Simulation summary

At the r²SCAN+rVV10 level, the reaction B-C + H2 → B-H + H-C of one molecule with one B-C bond in amorphous SiBCN with 8 at.% H (Si28B24N54C8H10 model) (at one 1.42 Å bond picked for a low product, with the attacked B bonded to 1 N and 1 C, and the leaving C to 1 B and 2 Si at angles of 117° and 125° to the bond, in the product) (remark: the glass is a bond-switching model; other bonds change too; the attacked bond doesn't fully break) shows a distance between the attacked B and the leaving C of 1.62 Å, a distance between the attacked B and the attacking H of the molecule of 1.20 Å, a distance d(H–H) between the molecule's attacking atom and the atom being transferred of 3.20 Å and a distance between the leaving-group carbon and the transferring hydrogen of 1.11 Å.